Computed values

With r²SCAN, we obtain for diffusion of interstitial S in Ni3Al [Pm-3m, no. 221] (at the energy maximum along the 3D migration pathway, 5 Ni and 2 Al around S, host Ni pushed off regular sites) (remark: run without spin, though r2SCAN would give the crystal moments) a ħω of S (softer of two modes perpendicular to the path, fixed host) of 38 meV and an energy ħω of the higher of the two S modes transverse to the diffusion path (frozen lattice) of 75 meV.